First-principles data

Crystal	Space group	Case	experiment	Functional	Remark	Result
Ni3Ir7	C2/m, No. 12	-	-	SevenNet-0 (machine-learned potential)	-	bulk modulus K 305 GPa
AlCr	I4_1/amd, No. 141	-	-	r²SCAN	-	calculated band gap 0.00 eV
Sn3Ba4Ge9	Cm, No. 8	uniaxial strain ∥ [001]: +1.6%	-	PET-OMat-S (machine-learned potential)	-	energy relative to the unstrained structure 1.136 meV/atom; applied uniaxial stress (σ > 0 for tension) 0.829 GPa
HNiOF	R3m, No. 160	parallel spin configuration	-	r²SCAN	-	volume per atom 9.6 Å3/atom
scheelite-type ZrGeO4	-	biaxial ε∥ = -1.5%, (001) plane	-	r²SCAN	-	conduction-band effective mass 1.02 mₑ
HCl	Fm-3m	at 1.5 GPa	HCl (solid) at ambient pressure: density = 1.503 g/cm³ (78 K)	r²SCAN+rVV10	-	mass density 2.718 g/cc; mean distance to the closest neighbouring atom 2.233 Å; d_min(H–any atom) 2.233 Å
Co6RhRu3	P3m1, No. 156	uniaxial strain ∥ [1-100]: +4.5%	-	GGA-PBEsol	-	cell parameter a 2.672 Å; unit cell dimension c 19.90 Å; mass density 10.56 g/cc; mean distance to the closest neighbouring atom 2.468 Å; minimum first-shell distance around Rh 2.560 Å; longest Rh bond length in the first coordination shell 2.672 Å
NiAgCo2	P4/mmm, No. 123	-	-	GGA-PBEsol	-	volume per atom 12.0 Å3/atom
TeSeO4	Pmm2, No. 25	-	-	TM	-	calculated band gap 1.61 eV
Mn3Ge	P6_3/mmc, No. 194	pressurized to 16 GPa	-	GGA-PBEsol	-	volume per atom 10.8 Å3/atom
Pt2VNb	P4/mmm, No. 123	-	-	GGA-PBEsol	-	calculated band gap 0.00 eV
Pd4Zr2HfAs4	Pm, No. 6	uniaxial strain ∥ [001]: +0.75%	-	mBEEF	doubtful: the average over energy may be far from the value at the Fermi level itself, and can even change the other way	density of states within about 0.4 eV of the Fermi energy 0.208 states/eV per atom